Calculated properties

Crystal & Symmetry & Case & Method & Computed smallest direct gap [eV] \\
\hline
monoclinic Al2Cu2HgS5 & No. 8 & - & DFT (r2SCAN) & 0.834 \\
tetragonal Ba2F2MgSe2 & No. 115 & in the Ba2CdSe2F2 lattice & GLLB-SC & 5.009 \\